1. GaN [P63mc], Be migration by the interstitial mechanism, wurtzite, charge +2: r2SCAN migration energy in the (0 0 1) plane 0.82 eV, upper bound for the barrier height of long-range 3-D migration 1.93 eV
2. CaF<sub>2</sub>, V<sub>Ca</sub>-mediated Al<sub>Ca</sub> diffusion, fluorite-type, q=-1: r2SCAN (remark: this method missed its lab check) migration energy for three-dimensional diffusion 1.56 eV
3. trigonal La<sub>2</sub>O<sub>3</sub> [No. 164], V<sub>La</sub>-mediated Ge<sub>La</sub> diffusion, hexagonal, q=-2: r2SCAN (remark: The lowest form's or the saddle's largest moves, in the smaller cell and then in HSE06, add up to over 0.8 Å, so HSE06's value is less sure) migration energy in the (0 0 1) plane 2.04 eV, highest saddle-point energy for solute jumps 2.04 eV, upper bound for the barrier height of long-range 3-D migration 3.08 eV
4. zincblende ZnS [No. 216], Zn hopping between interstitial positions, ion charge: 2, path: the easiest: r2SCAN on a learned potential's paths diffusion barrier 0.68 eV
5. orthorhombic SnNiCeH [No. 62], H hopping between interstitial positions, path: the easiest: r2SCAN on a learned potential's paths diffusion barrier 0.38 eV
6. Al2O3, Pt migration by the interstitial mechanism, corundum, charge 0: RPA+ on HSE06's orbitals (remark: r2SCAN's barrier changed by +0.32 eV from the smaller supercell to the larger, so it may not be converged in the cell's size; r2SCAN's value in the smaller cell, where this and the later corrections are taken, differs from the larger cell's by 0.31 eV; this method missed its lab check) migration energy for three-dimensional diffusion 1.25 eV
7. TiO<sub>2</sub>, Au hopping between interstitial positions, rutile, q=+3: r2SCAN (remark: The test that the top is a first-order saddle didn't settle; this method missed its lab check) barrier height for migration in the [0 0 1] direction 0.87 eV
8. cubic SiC [No. 216], Zr hopping between interstitial positions, 3C, q=+4: r2SCAN (remark: In r2SCAN a form with the displaced host atom further from the guest, or the host further rearranged, lies up to 0.5 eV below the lowest compact form) migration barrier in all three dimensions 2.89 eV
9. inverse spinel SnZn<sub>2</sub>O<sub>4</sub> [No. 91], Zn hopping between interstitial positions, ion charge: 2, path: the easiest: HSE06 on a learned potential's paths diffusion barrier 0.40 eV
10. orthorhombic MgSiN2 [Pna21], Mg migration by the vacancy mechanism, charge: 2, path: the easiest: HSE06 on a learned potential's paths diffusion barrier 0.58 eV
11. hexagonal BeO [No. 186], Pt hopping between interstitial positions, wurtzite, q=0: r2SCAN migration energy in the (0 0 1) plane 1.18 eV, upper bound for the barrier height of long-range 3-D migration 1.36 eV
12. TaLiO<sub>3</sub>, N hopping between interstitial positions, rhombohedral, q=+3: HSE06 (remark: In earlier runs, with structures that HSE06 relaxed itself, its barrier was 0.95 eV, so r2SCAN's may not suit this or the later methods; this method missed its lab check) diffusion barrier in the (0 0 1) plane 0.82 eV
13. monoclinic AgPO<sub>3</sub> [No. 14], V<sub>Ag</sub> migration, ion charge: 1, path: the easiest: r2SCAN on a learned potential's paths diffusion barrier 0.49 eV
14. SiO2, Ga migration by the interstitial mechanism, α-quartz, charge +3: RPA+ on r2SCAN's orbitals (remark: this method missed its lab check) barrier height for migration in the [0 0 1] direction 0.17 eV
15. SnO, Fe migration by the interstitial mechanism, tetragonal, charge +1, unpaired electrons: 3: HSE06 (remark: this method missed its lab check) diffusion barrier in the (0 0 1) plane 0.44 eV
16. CdTe [F-43m], Be migration by the vacancy mechanism, zinc-blende, on Cd's site, paired with a vacancy of Cd, charge -2: HSE06 (remark: The lowest form's or the saddle's largest moves, in the smaller cell and then in HSE06, add up to over 0.8 Å, so HSE06's value is less sure) migration barrier in all three dimensions 1.51 eV, highest saddle-point energy for solute jumps 1.51 eV
17. Y<sub>2</sub>O<sub>3</sub>, V<sub>O</sub>-mediated Cl<sub>O</sub> diffusion, bixbyite, q=+3: RPA+ on HSE06's orbitals (remark: this method missed its lab check) migration energy for three-dimensional diffusion 1.88 eV
18. HfZrO4 [Pc], K migration by the interstitial mechanism, ordered ferroelectric, charge +1: r2SCAN ΔE<sub>m</sub> ([0 0 1] direction) 1.60 eV, upper limit of the migration energy within the (0 1 0) plane 1.69 eV, upper bound for the barrier height of long-range 3-D migration 2.42 eV
19. monoclinic ZrO<sub>2</sub> [No. 14], Sb hopping between interstitial positions, monoclinic, q=+5: r2SCAN (remark: r2SCAN's barrier changed by -0.31 eV from the smaller supercell to the larger, so it may not be converged in the cell's size) ΔE<sub>m</sub> ([1 0 1] direction) 2.33 eV, upper bound for the barrier height of long-range 3-D migration 2.75 eV
20. tetragonal HfSiO<sub>4</sub> [No. 141], V<sub>O</sub>-mediated S<sub>O</sub> diffusion, zircon-type, q=+2: r2SCAN migration barrier in all three dimensions 2.47 eV
21. InP, V<sub>In</sub>-mediated Si<sub>In</sub> diffusion, q=-2: CCSD(T) embedded in RPA+ (remark: The region's orbitals weren't clearly set apart from the rest in both structures, so the two regions may not be alike; this method missed its lab check) migration energy for three-dimensional diffusion 2.95 eV
22. Ga2O3, Cu migration by the interstitial mechanism, β-phase, charge +1: HSE06 (remark: this method missed its lab check) barrier height for migration in the [0 1 0] direction 0.16 eV
23. Sc2O3 [Ia-3], F migration by the vacancy mechanism, bixbyite, on O's site, paired with a vacancy of O, charge +3: HSE06 (remark: The guest and the vacancy have formal charges of one sign, so they may repel, and be kept together only by the definition) migration barrier in all three dimensions 1.09 eV, highest saddle-point energy for solute jumps 0.88 eV
24. orthorhombic Ca<sub>3</sub>B<sub>4</sub>H<sub>12</sub>O<sub>3</sub> [No. 36], Ca hopping between interstitial positions, ion charge: 2, path: the easiest: HSE06 on a learned potential's paths diffusion barrier 1.92 eV
25. rhombohedral Sc<sub>3</sub>MnS<sub>6</sub> [No. 146], S hopping between interstitial positions, path: the easiest: r2SCAN on a learned potential's paths diffusion barrier 0.60 eV
26. orthorhombic Si<sub>2</sub>N<sub>2</sub>O [No. 36], Mo hopping between interstitial positions, orthorhombic, q=+2, unpaired electrons: 4: HSE06 ΔE<sub>m</sub> ([0 0 1] direction) 0.46 eV
27. In<sub>2</sub>O<sub>3</sub>, Cu hopping between interstitial positions, bixbyite, q=+1: HSE06 (remark: this method missed its lab check) migration energy for three-dimensional diffusion 0.30 eV
28. HfO<sub>2</sub>, Mo hopping between interstitial positions, monoclinic, q=+2, unpaired electrons: 2: RPA+ on HSE06's orbitals (remark: this method missed its lab check) barrier height for migration in the [1 0 1] direction 3.02 eV
29. KZnP [P63/mmc], P migration by the interstitial mechanism, path: the easiest: r2SCAN on a learned potential's paths diffusion barrier 1.21 eV
30. AlN, V<sub>Al</sub>-mediated Zn<sub>Al</sub> diffusion, q=-4: RPA+ on r2SCAN's orbitals (remark: The guest and the vacancy have formal charges of one sign, so they may repel, and be kept together only by the definition; this method missed its lab check) diffusion barrier in the (0 0 1) plane 2.35 eV
31. Nb, V<sub>Nb</sub>-mediated Zn<sub>Nb</sub> diffusion: r2SCAN migration barrier in all three dimensions 0.77 eV, highest saddle-point energy for solute jumps 0.77 eV, diffusional activation energy 3.25 eV, energy of vacancy formation 2.82 eV, binding energy between a solute atom and a vacancy (positive if favourable) 0.35 eV
32. C, V<sub>C</sub>-mediated B<sub>C</sub> diffusion, diamond-cubic, q=-1, unpaired electrons: 2: RPA+ on r2SCAN's orbitals (remark: The program warned of lost_moment; this method missed its lab check) migration energy for three-dimensional diffusion 4.19 eV